First-principles data

Crystal  Symmetry  Case  Theory  Remark  Result
(111)-oriented TiN with O on every N site of the next growth layer and H attached to one of every three such O atoms  -  F atom (in HF, which has no bond to the surface; bonded to H; donating an H bond to O) of reacted ClF3 (split into Cl (on Ti), 2 × F (on Ti) and HF (with H from the slab, with no bond to the surface)), coverage 1.08 per nm²  PBEsol ΔSCF on r²SCAN+rVV10 geometries  not checked against measurements; an idealized termination; other products may be lower  F 1s CLS w.r.t. site-averaged Cl-bound F in ClF₃(g) (adsorbate-free surface WF added) -4.19 eV
amorphous Si₃N₄ with areal densities of 4.3 × 10¹⁴ NH₂/cm² and 4.3 × 10¹⁴ NH/cm²  -  F atom (bonded to W; one of 5 alike) of intact adsorbed WF6, coverage 0.86 per nm²  r²SCAN ΔSCF on r²SCAN+rVV10 geometries  not checked against measurements; one small patch, and a learned potential made the glass; the surface is metastable, as it has a lower form; partly dissociated, with a bond stretched by over 18%; less sure, as electrons probably drifted into a level that the hole pulls down  chemical shift ΔEb of the fluorine 1s binding energy relative to fluorine bonded to tungsten in WF₆ vapour -4.24 eV; final-state effect on the F 1s core-electron binding energy shift from F bonded to W in gaseous WF₆ -1.57 eV
wurtzite GaN  P63mc  F on N's site next to F on N's site, charge 0, atom: F with 2 Ga at 1.91 to 2.05 Å and 1 F at 2.46 Å, part of the defect  r²SCAN ΔSCF  such values missed their lab check, which had only other elements  F 1s XPS chemical shift vs. F on the N site (q = +2) -2.27 eV; initial-state term of ΔEB(F 1s) (reference: F on the N site, defect charge +2) -2.44 eV; core-hole screening contribution to the F 1s binding-energy shift with respect to substitutional F_N with charge +2 0.17 eV
clean Si(100)-p(2×2) with buckled dimers  -  F atom (bonded to Si of the surface; F-surface Si 1.60 Å) of reacted NF3 (split into N (on Si) and 3 × F (on Si)), coverage 0.85 per nm²  r²SCAN ΔSCF on r²SCAN+rVV10 geometries  not checked against measurements; other products may be lower  chemical shift ΔEb of the fluorine 1s binding energy relative to fluorine bonded to nitrogen in NF₃ vapour -4.31 eV; F 1s initial-state shift vs. N-bound F in NF₃(g) -2.29 eV; final-state effect on the F 1s core-electron binding energy shift from F bonded to N in gaseous NF₃ -2.02 eV
amorphous SiO2 with 4.1 Si-CH3 per nm²  -  F atom (bonded to Si of the surface) of reacted XeF2 (split into Xe (with no bond to the surface), CH3F (with CH3 from the slab, with no bond to the surface) and F (on Si)), coverage 0.69 per nm²  HSE06 ΔSCF on r²SCAN+rVV10 geometries  not checked against measurements; one small patch, and a learned potential made the glass; other products may be lower  chemical shift ΔEb of the fluorine 1s binding energy relative to fluorine bonded to xenon in XeF₂ vapour 0.31 eV
sapphire (aluminum oxide)  -  V(O)-F(O), charge +1, atom: F with 4 Al at 1.92 to 2.17 Å, part of the defect  PBEsol ΔSCF on r²SCAN geometries  such values missed their lab check, which had only other elements  F 1s XPS chemical shift vs. F on the O site (q = +1) -0.23 eV
Si₀.₅Ge₀.₅(100)-2×1 with 1 ML of H (one on every dimer atom)  -  F atom (bonded to Si of the surface; F-surface Si 1.62 Å; one of 2 alike) of reacted ClF3 (split into Cl (on Si) and 3 × F (on Si)), coverage 0.82 per nm²  HSE06 ΔSCF on r²SCAN+rVV10 geometries  not checked against measurements; one random arrangement of the alloy; other products may be lower  F 1s core-level shift vs. the mean of the non-equivalent Cl-bonded F sites in gaseous ClF₃ -3.07 eV
hydroxylated monoclinic HfO2(-111), with 2.3 terminal OH and 2.3 bridging OH per nm²  -  F atom (bonded to C; F-C 1.31 Å) of intact adsorbed hexafluorobutadiene, coverage 0.76 per nm²  r²SCAN ΔSCF on r²SCAN+rVV10 geometries  not checked against measurements; a bond of the surface opens  F 1s binding energy shift vs. C-bonded F in gaseous C₄F₆ (F–C bond length 1.31 Å) -1.48 eV; initial-state part of the F 1s shift (relative to F bonded to C in gaseous C4F6, 1.31 Å from its heavy neighbour) -0.51 eV; final-state (screening) part of the F 1s shift (relative to F bonded to C in gaseous C4F6, 1.31 Å from its heavy neighbour) -0.97 eV
clean surface of InGaZnO₄ in the amorphous phase  -  F atom (bonded to C; F-C 1.34 Å; one of 3 alike) of intact adsorbed hexafluoroacetylacetone (enol), coverage 0.86 per nm²  r²SCAN ΔSCF on r²SCAN+rVV10 geometries  not checked against measurements; one small patch, and a learned potential made the glass; at best metastable, as a reacted form is lower; a bond of the surface opens  ΔBE(F 1s) relative to F in gas-phase hfacH with F–C bond length 1.34 Å -1.07 eV; initial-state part of the F 1s shift (relative to F bonded to C in gaseous Hhfac, 1.34 Å from its heavy neighbour) -0.28 eV; final-state (screening) part of the F 1s shift (relative to F bonded to C in gaseous Hhfac, 1.34 Å from its heavy neighbour) -0.79 eV
bare Pnma-NiSi(010) (shortest cell edge along b)  -  F atom (bonded to C; one of 3 alike) of intact adsorbed CF3COOH, coverage 0.89 per nm²  r²SCAN ΔSCF on r²SCAN+rVV10 geometries  not checked against measurements; the thin slab distorts; the surface is metastable, as it has a lower form; at best metastable, as a reacted form is lower  BE(F 1s) + Φ(adsorbate-free surface) − BE(F 1s, F bonded to C in CF₃COOH gas) -2.11 eV; F 1s initial-state shift vs. C-bound F in CF₃COOH(g), adsorbate-free surface work function added -0.29 eV; F 1s final-state shift (screening part only) vs. C-bonded F in CF₃COOH(g), after adding the adsorbate-free surface work function -1.82 eV
Si2N2O  Cmc21  F on O's site next to a vacancy of N, charge -2, atom: F with 1 Si at 1.71 Å, part of the defect  r²SCAN ΔSCF  such values missed their lab check, which had only other elements  F 1s XPS chemical shift vs. F on the O site (q = +1) -6.03 eV; initial-state term of ΔEB(F 1s) (reference: F on the O site, defect charge +1) -5.65 eV; core-hole screening contribution to the F 1s binding-energy shift with respect to substitutional F_O with charge +1 -0.38 eV
β-gallium(III) oxide  -  V(O)-F(O), charge +1, on the O site with 3 Ga at 1.84 to 1.94 Å, atom: F with 3 Ga at 2.05 to 2.12 Å and 1 O at 2.62 Å, part of the defect  PBEsol ΔSCF on r²SCAN geometries  such values missed their lab check, which had only other elements  F 1s XPS chemical shift vs. F on the O site (q = +1) -0.53 eV
4H-SiC  P63mc  B on C's site next to F on C's site, 4H polytype, charge 0, on the C site with 4 Si at 1.89 Å, atom: F with 2 Si at 1.78 to 1.79 Å, part of the defect  r²SCAN ΔSCF  such values missed their lab check, which had only other elements  F 1s XPS chemical shift vs. F on the C site (q = +1) -0.34 eV; initial-state term of ΔEB(F 1s) (reference: F on the C site, defect charge +1) -0.39 eV; core-hole screening contribution to the F 1s binding-energy shift with respect to substitutional F_C with charge +1 0.05 eV
cubic calcium fluoride  Fm3̄m, No. 225  Hᵢ-O(F), charge 0, atom: F with 4 Ca at 2.33 to 2.43 Å and 1 O at 2.69 Å, 2.3 Å from the defect  r²SCAN ΔSCF  such values missed their lab check, which had only other elements  F 1s core-electron binding energy shift (ΔCEBE) relative to the pristine lattice -0.18 eV; initial-state component of the fluorine 1s XPS chemical shift, referenced to the defect-free host -0.11 eV; final-state term of the F 1s CLS (referenced to the defect-free bulk) -0.07 eV
Ru(0001) surface with a 1/4 ML p(2×2) oxygen adlayer in hcp hollow sites  -  F atom (bonded to 2 Ru of the surface) of reacted CF2 (split into CF (on Ru) and F (on Ru)), coverage 0.99 per nm²  r²SCAN ΔSCF on r²SCAN+rVV10 geometries  not checked against measurements; other products may be lower  BE(F 1s) + Φ(adsorbate-free surface) − BE(F 1s, F bonded to C in CF₂ gas) -7.47 eV; F 1s initial-state shift vs. C-bound F in CF₂(g), adsorbate-free surface work function added -2.64 eV; F 1s final-state shift (screening part only) vs. C-bonded F in CF₂(g), after adding the adsorbate-free surface work function -4.83 eV
clean Ir(111) surface  -  F atom (bonded to C; one of 6 alike) of intact adsorbed hexafluorobutadiene, coverage 0.98 per nm²  PBEsol ΔSCF on r²SCAN+rVV10 geometries  not checked against measurements  F 1s binding energy plus the adsorbate-free surface's work function, minus the 1s binding energy of F bonded to C in gaseous C₄F₆ at 1.31 Å from its heavy neighbor -3.84 eV